Simulation summary

According to GGA-PBE, Eu₃Ge₂ in P4/mbm has an energy of formation of -0.64 eV per atom.

According to GGA-PBE, Ta₃CuO₈ in Amm2 (spin-unpolarized) has an energy of formation of -2.42 eV per atom.

At the r²SCAN+U level, Cr2F5 in C2/m shows an energy of formation of -2.85 eV per atom.

At the HSE level, Ba2TiPoO6 in Fm-3m shows an energy of formation of -2.47 eV per atom.

According to r²SCAN, PTeO₃F₃ in P2₁/c has an energy of formation of -2.15 eV per atom.

According to r²SCAN, ordered PtSn₀.₅Si₀.₅ in Pmn2₁ has an energy of formation of -0.59 eV per atom.

At the PBE+U level, MnAc₂PoO₆ in Fm3̄m shows an energy of formation of -2.40 eV per atom.

According to r²SCAN, Mn2O3 in C2/c has an energy of formation of -2.04 eV per atom. Measurements on Mn2O3 (phase not stated) find a formation enthalpy of -959 kJ/mol (298 K).